DFT results

4H-silicon carbide, fluorine-on-carbon substitution (F_C), 4H polytype, hexagonal (h) C site, neutral, 1 unpaired electron, F relaxed off the site, averaged over directions
functional: PBEsol (partly with r2SCAN force constants) + T-matrix and Boltzmann transport
remark: the same calculation in r2SCAN missed its lab check; leaves out scattering by the defect's spin or reorientation; may not be converged in the phonon mesh; from a small supercell, whose images affect the defect strongly; rough, as an atom is too loosely held to be harmonic
lattice thermal conductivity at 300 K (1e17 defects/cm³): 420 W/(m K)
lattice thermal conductivity at 300 K (1e18 defects/cm³): 388 W/(m K)
lattice thermal conductivity at 300 K (1e19 defects/cm³): 279 W/(m K)
lattice thermal conductivity at 300 K (1e20 defects/cm³): 129 W/(m K)

Ru2Al3 (space group No. 139), O bound to the Ru vacancy, O coordinated by 5 Al
functional: r2SCAN meta-GGA
shortest O-Al distance: 1.80 Å
distance of O from the nearest ideal Ru site (a vacated one): 1.33 Å

amorphous In2O3, 10 non-hydroxyl O atoms (those within 4 Å of the defect) at interstitial H (charge -1; as a hydroxyl; nearest metals In at 2.6 Å, In at 2.7 Å, In at 3.0 Å, In at 3.2 Å and In at 3.2 Å)
functional: r2SCAN meta-GGA
remark: not checked against measurements; a learned potential made the glass; it may ionize in a larger cell; metals trap two of the electrons, and in HSE06 such forms are almost never as stable as charge +1; includes a lasting rearrangement of the glass; without the cell's charged background, about 0.2 eV higher per unit of positive charge
mean initial-state O 1s binding-energy shift (relative to the same atoms without the defect): 0.08 eV

Ta(HBr)(NH2)Br2 adsorbed on N-terminated ε-TaN(10-11)
functional: rev-vdW-DF2
remark: this method missed its lab check; some starts fell apart, so it may be short-lived
formation energy (against Ta(s), HBr(g), NH3(g) and H2(g)): -5.67 eV

W_Si defect 1.9 Å beneath the Co/Si-terminated (110) surface of CoSi2
functional: RPBE on rescaled rev-vdW-DF2 geometries
remark: the same calculation in rev-vdW-DF2 missed its lab check on pure metals
substitution energy (W taken from solid W, Si returned to solid Si): 0.80 eV
segregation energy (from the like site 3.8 Å deep, negative if this site is favored): -0.19 eV

gaseous [WOF4]2
functional: PBE0-D3(BJ)
W-O distance (centre to ligand): 1.663 Å
shortest W-F distance (centre to ligand): 1.827 Å
longest W-F distance (centre to ligand): 2.399 Å
intrinsic atomic orbital charge on the central W: 2.27 e
Bader charge on the central W: 3.31 e
distance between the two central atoms: 3.581 Å

m-phase ZrO2 (P21/c) with a silicon content of 6.25% of all cations, in-plane lattice fixed to the polar phase's (001) plane at 0% biaxial strain, most stable orientation of this phase, one Zr30Si2O64 special quasirandom structure
functional: r2SCAN+rVV10
mean Born effective charge of Si: 3.82 e
mean Born effective charge of Zr: 5.28 e
mean Born effective charge of O: -2.60 e

gaseous PMe2(OSiMe3)⁺, doublet, cation of: dimethyl(trimethylsiloxy)phosphine
functional: ωB97X-D3(BJ)
Hirshfeld charge on the P atom: 0.51 e
Hirshfeld charge on each methyl ligand: 0.16 e
Hirshfeld charge on the trimethylsiloxo ligand: 0.18 e
Hirshfeld spin population on the P atom: 0.64
Hirshfeld spin population on each methyl ligand: 0.09
Hirshfeld spin population on the trimethylsiloxo ligand: 0.16

Si(001)–Si4O5N2 interface, Si atom (bonded to 1 O at 1.64 Å and 3 Si at 2.31 to 2.36 Å; bonded to the added O; 2.1 Å into the Si from the interface) at interstitial O (charge 0; 0.9 Å into the Si from the interface) in a stack
functional: HSE06 hybrid DFT
remark: one small model of the interface
intrinsic-atomic-orbital (IAO) charge of Si (ground state): 0.55 e

silanol-terminated SiO2 (α-cristobalite, (101) face) with 4.9 single ≡Si–OH sites per nm², O atom (in C12H15HfO; bonded to H and Hf; accepting 2 H bonds from O) of the adsorbed product of the step O-Hf(MeCp)2(OMe)* + H2O + H2O → O-Hf(MeCp)2(OH)* + MeOH + H2O (earlier: Hf(MeCp)2Me(OMe) binds at O-H and loses Me as CH4), adsorbate coverage of 0.61 per nm²
functional: PBEsol ΔSCF on r2SCAN+rVV10 geometries
remark: not checked against measurements; the product may have lower forms
core-level O 1s binding-energy shift (relative to O bonded to 2 H in gaseous H2O): -2.37 eV

Al(CH3)3* dissociation into Al(CH3)2* and CH3* on the Al/Sc-terminated Al3Sc(111) surface
functional: harmonic transition-state theory on RPBE//rev-vdW-DF2
log10 of the forward rate constant in s⁻¹ (200 °C): 8.8
log10 of the forward rate constant in s⁻¹ (300 °C): 9.4
log10 of the forward rate constant in s⁻¹ (400 °C): 9.8
log10 of the backward rate constant in s⁻¹ (300 °C, per site at unit coverages): 7.4
log10 of the reaction probability per collision from the gas (300 °C): -6.9

gaseous Ga(OSiH3), name: (siloxo)gallium
functional: ωB97M-V//ωB97X-D3(BJ)
remark: not checked against measurements
vertical ionization energy: 10.17 eV
adiabatic ionization energy: 9.71 eV

CCH2CH2C on O/Ir(111) at an O precoverage of 5.8 atoms/nm², surface cell area 1.03 nm²
functional: RPBE//rev-vdW-DF2
remark: the same calculation in rev-vdW-DF2 missed its lab check on clean surfaces
formation energy (against CH4(g) and H2(g)): 4.90 eV
change in adsorption energy from the clean surface (positive if weaker): 0.87 eV

gaseous Ta(O)H(OiPr)2, name: hydridodiisopropoxooxotantalum
functional: binary-encounter-Bethe (BEB) theory on Hartree-Fock orbitals with an ωB97M-V threshold
remark: not checked against measurements; Hartree-Fock's electronic state may differ from DFT's
peak total electron-impact ionization cross section: 23.7 Å²
electron energy at the peak of the ionization cross section: 83 eV

the gas-phase dissociation ZnMe2(OMe2) → ZnMe2 + Me2O
functional: PBE0-D3(BJ)//ωB97X-D3(BJ)
remark: not checked against measurements
bond dissociation energy at 0 K: 0.22 eV

cubic Sc2O3 (space group Ia-3), vacancy of O next to a vacancy of Sc, charge -1, on the Sc site with 6 O at 2.08 to 2.16 Å, atom: Sc with 6 O at 1.99 to 2.23 Å, 3.1 Å from the defect
functional: HSE06 ΔSCF on r2SCAN geometries
remark: such values missed their lab check, which had only other elements
core-level Sc 2p binding-energy shift (relative to the same site in the perfect crystal): -0.80 eV
core-level Sc 2p binding-energy shift (relative to the mean over Sc's sites in the perfect crystal): -0.71 eV